Compound  Symmetry  System  Theory  Sb solution energy E<sub>sol</sub> [eV]  Sb solution enthalpy at saturation [eV]  Volume change per Sb solute atom [Å^3]  ΔH<sub>sol</sub>(saturation) − ΔH<sub>sol</sub>(elemental reference) [eV]
Co3 Ni1 Si4  No. 6  Sb as a dilute alloying solute  r²SCAN  1.65  1.65  9.8  0.00
epsilon-FeSi  P213  dilute Sb solute  r²SCAN  2.22  2.22  10.1  0.00
Co1 Ni1 Si2  No. 4  Sb as a dilute alloying solute  r²SCAN  2.65  2.65  10.6  0.00
FeSi-type CoSi  -  Sb as a dilute alloying solute  r²SCAN  2.02  2.21  9.7  0.19